Simulation summary

When the Cl_i defect in PrNaSe2 (R-3m) is calculated with r²SCAN (remark: 4f moments left out), the binding energy of one added Cl atom is -0.79 eV, the volume that one added Cl atom takes up is 42.7 Å³ and the change of the cell's net moment with one Cl atom added is 1 μB.
We ran r²SCAN on the Cl_i defect in Al5RhSc (P4/mmm) and found that its binding energy of one added Cl atom is -1.91 eV, its volume that one added Cl atom takes up is 20.4 Å³ and its change of the cell's net moment with one Cl atom added is 0.00 μB.